First-principles data

Compound & Space group & Case & Functional & Result \\
\hline
Cu$_{3}$F$_{2}$Se & No. 71 & cell parameters taken from Ag$_{3}$SeF$_{2}$ & GGA-PBEsol & D(E) averaged from about 0.2 eV below to about 0.2 eV above E$_{F}$ 0.268 states/eV per atom \\
AsCa$_{2}$LiO & No. 123 & - & LDA & directional harmonic mean hole mass ⟨1/m$_{h}$*⟩⁻¹ 0.141 m0 \\